According to HSE06, Co5Al6 (space group Immm) has a calculated band gap of 0.0 eV.

According to AM05+SOC, Sc2CrPt9 (space group P4/mmm) has a calculated band gap of 0.0 eV.

According to DD-r²SCANH, Hg4P6N12O (space group I-43m) has a calculated band gap of 2.7 eV.

At the HSE06+D3 level, LaHAt2 (space group R3m) shows a calculated band gap of 3.6 eV.

According to HSEsol, LuFeNO (space group P4/mmm) (remark: doubtful) has a calculated band gap of 0.9 eV.

According to optB88-vdW, MgFeRh4Al2 (space group P4/mmm) has a calculated band gap of 0.0 eV.

At the PBEsol+DMFT level, PdCo2Pt5Ni2 (space group P2/m) (uniaxially strained by -2% along [100]) shows a calculated band gap of 0.0 eV.

At the B1WC level, TiSHCl (space group R3m) (biaxially strained by -0.8% in the (0001) plane) shows a calculated band gap of 2.3 eV.

At the PBEsol level, MnFe2Ni (space group P4/mmm) (+0.8% biaxial strain in the (001) plane) (remark: doubtful) shows a calculated band gap of 0.0 eV.

According to LDA, PF3 (space group P63) (pressure: 1 GPa) has a calculated band gap of 5.6 eV.

At the rMGGAC level, Ta2Pt9Ni (space group P4/mmm) shows a calculated band gap of 0.0 eV.

At the HSE06 level, W3SiC (space group Cmcm) shows a calculated band gap of 0.0 eV.

At the HSE06 level, TiNb2NiSi4 (space group Pm) shows a calculated band gap of 0.0 eV.

According to r²SCAN+SOC, La2InO2 (space group I4/mmm) (+1.6% biaxial strain in the (001) plane, other dimensions held) has a calculated band gap of 0.0 eV.

According to SG4, ZnAl4As4Te (space group R3m) has a calculated band gap of 1.0 eV.

According to PBEsol+D3(BJ)+SOC, C3H12BN (space group R3m) (at 3 GPa) has a calculated band gap of 6.3 eV.